Calculated properties

According to SCAN, Cd3Y3AgCuZn (P-6, no. 174) has a N(E) within ~0.2 eV of EF of 0.674 states/eV per atom.

According to LDA, ScTiMn4 (F-43m) (spins up-up-down-down) has a N(E) within ~0.2 eV of EF of 1.515 states/eV per atom and a largest atomic spin magnetic moment of 0.000 Bohr magnetons.

At the r²SCAN level, Cs2WI6 (Fm-3m, no. 225) shows a N(E) within ~0.2 eV of EF of 1.267 states/eV per atom, a GH of 5.75 GPa, an isotropic Young's modulus in the Voigt–Reuss–Hill (VRH) scheme of 14.70 GPa, a C11 of 15.98 GPa, a C12 of 8.68 GPa and a C44 of 7.79 GPa.

At the rev-vdW-DF2 level, ZrTaSnS6 (Cm, no. 8) (biaxial ε∥ = +0.5%, (001) plane) shows a N(E) within ~0.2 eV of EF of 0.263 states/eV per atom, a ΔE vs. the undeformed cell of 0.223 meV per atom and a half-trace of the in-plane stress tensor (compression negative) of 0.390 GPa.

At the LDA level, TiCoGe (P-62m) (at 5 GPa) shows a N(E) within ~0.2 eV of EF of 0.901 states/eV per atom and a largest atomic spin magnetic moment of 0.000 Bohr magnetons.

At the PBEsol level, Pt3Al (Pmmn, no. 59) shows a N(E) within ~0.2 eV of EF of 0.853 states/eV per atom.

According to PBEsol, Ag4Mg5Tl (P4/mmm, no. 123) (+4.5% (001) biaxial strain, out-of-plane dimension fixed) has a N(E) within ~0.2 eV of EF of 0.317 states/eV per atom and a half-trace of the in-plane stress tensor (compression negative) of 4.734 GPa.

At the HSE06+D3(BJ) level, Sn3S2Te4 (P3m1, no. 156) shows a N(E) within ~0.2 eV of EF of 0.120 states/eV per atom.

At the TM level, ZrNi2Si2 (I4/mmm, no. 139) (+2% (001) biaxial strain, out-of-plane dimension fixed) shows a N(E) within ~0.2 eV of EF of 0.571 states/eV per atom, a ΔE vs. the undeformed cell of 12.01 meV per atom and a half-trace of the in-plane stress tensor (compression negative) of 7.399 GPa.

According to r²SCAN+SOC, Ti3Sn (Pm-3m) (-0.8% biaxial strain in the (001) plane) (remark: doubtful: the average over energy may be far from the value at the Fermi level itself, and can even change the other way) has a N(E) within ~0.2 eV of EF of 1.216 states/eV per atom.

According to revTPSS, Nb3MoRu2 (P4/mmm, no. 123) (biaxial ε∥ = +2%, (001) plane) (remark: doubtful) has a N(E) within ~0.2 eV of EF of 0.830 states/eV per atom.

According to HSE12, Y2Ni4In3 (P-3m1, no. 164) has a N(E) within ~0.2 eV of EF of 0.297 states/eV per atom.

According to TM, SrNiGe2 (Cmcm, no. 63) has a N(E) within ~0.2 eV of EF of 0.518 states/eV per atom.

At the mBEEF level, Cu3InSn3Bi (Pmm2, no. 25) (remark: doubtful: the k-mesh, or the interpolation on it, may be too coarse) shows a N(E) within ~0.2 eV of EF of 0.344 states/eV per atom.

At the AM05 level, AgAuSn (F-43m, no. 216) shows a N(E) within ~0.2 eV of EF of 0.367 states/eV per atom and a Fermi-surface average of vF of 11.19 10⁵ m/s.

At the MGGAC level, BaVMnP2 (I-4m2, no. 119) (biaxial ε∥ = -2.25%, (001) plane) (remark: doubtful) shows a N(E) within ~0.2 eV of EF of 0.331 states/eV per atom, a DOS spin polarization near EF of -36.56 % and a largest atomic spin magnetic moment of 3.322 Bohr magnetons.